RPBE//rev-vdW-DF2 run on NH₃* → NH₂* + H* on Rh(111) precovered with 11.9 O/nm², surface cell area 1.01 nm² (remark: not checked against measurements) finished: reaction energy (each species adsorbed separately) = 1.57 eV
LAK on r²SCAN geometries run on amorphous ternary oxide containing indium and gallium in a mole ratio of 1 to 5, O atom (neighbours Ga at 1.83 Å (which has 4 O), Ga at 1.89 Å (4 O), Ga at 2.14 Å (5 O); 1.45 Å from the defect) at an O vacancy (charge +2; the missing O was bonded to 1 In and 2 Ga; nearest metals Ga at 1.7 Å, Ga at 2.3 Å, In at 2.5 Å, Ga at 3.0 Å and Ga at 3.2 Å) (remark: such values missed their lab check; a learned potential made the glass) finished: quadrupole coupling C_Q of ¹⁷O = 5.47 MHz, field-gradient asymmetry η = 0.78
r²SCAN run on TaC (Fm3̄m), vacancy-assisted rhodium migration, Ta sublattice, paired with V_Ta, rich limits at the elemental references or the onset of spontaneous vacancy formation, other compounds not considered (remark: this method missed its lab check; diffusion in real samples may be far faster) finished: activation energy of diffusion with equilibrium vacancies (Ta-rich) = 6.92 eV, activation energy of diffusion with equilibrium vacancies (C-rich) = 6.29 eV
r²SCAN+rVV10 run on Si(100)-(2×1) passivated with one Cl per dimer atom (two per dimer), etch step Cl(g) → Cl (on its neighbour Si), with none of the surface's bonds parted (the first reaction of Cl• near the Si-Si back bond of (*Si)2(*SiCl)SiCl; doped with As; As in place of a subsurface Si, two bonds from the site), 1.18 nm² surface cell (remark: the etchant has already bound at the start; the saddle may be that of another motion) finished: zero-point correction to the activation barrier (from the start of the path) = -0.02 eV
BEEF-vdW on rev-vdW-DF2 geometries run on adsorbate-free Nb(110) surface, ordered monolayer of the carboxylic acid C9H18O2 (R-COOH → RCOO* + ½ H2, R = octyl), Γ = 3.72 molecules nm⁻², 2/cell (remark: not checked against measurements) finished: work function of the uncoated surface = 4.67 eV
DD-r²SCAN run on beta-Ga2O3 (C2/m), Mg on Ga's site next to interstitial Ga, in its lowest form at each charge (remark: not checked against measurements) finished: relaxation volume (charge 0) = 23.0 Å³, slope of the formation energy with tensile biaxial strain in the (001) plane (charge 0) = -139 meV/%, slope of the formation energy with tensile strain under uniaxial stress along [100] (charge 0) = -100 meV/%
RPBE run on In diffusion along the coincidence interface of Cu(111) with Ti-terminated TiN(111), matched at 4:3 surface cells, rotated by 30°, TiN strained by -2.4% and -2.4% (remark: the same calculation in r2SCAN missed its lab check; an idealized interface) finished: migration barrier of the pair of substitutional In and a vacancy on Cu sites (along [-101]) = 0.63 eV
HSE06 on r²SCAN geometries run on amorphous ternary oxide containing indium and zinc in a mole ratio of 5 to 1, Zn atom (bonded to 4 O; 3.99 Å from the defect) at an O vacancy (charge 0; the missing O was bonded to 3 In and 1 Zn; nearest metals In at 2.0 Å, In at 2.2 Å, In at 2.5 Å, Zn at 3.3 Å and In at 3.5 Å) (remark: such values missed their lab check; a learned potential made the glass; it may ionize in a larger cell) finished: quadrupole coupling C_Q of ⁶⁷Zn = 24.9 MHz